Q: What does r2SCAN give for a near-interface N DB (backed by 2 Si) in the SiO₂/Si₃N₄ stack (z = 4.4 Å into amorphous Si₃N₄, with z = 0 at interface 1) (remark: one site in one model; the glass itself may hold the carrier; the same calculation in HSE06 missed its lab check)?
A: The Fermi level above the amorphous Si₃N₄ VBM at which charge states 0 and -1 have equal formation energy is 0.73 eV.